First-principles data

* alpha-dibismuth trimolybdenum dodecaoxide, Mn_Mo, site 4e, (x, y, z) = (0.26, 0.13, 0.8), μ limit with the lowest defect E_form: r²SCAN with HSE06 band edges defect formation energy ΔHD,q (q = +1, EF = EV) 1.16 eV, defect formation energy ΔHD,q (q = 0, EF = EV) 2.43 eV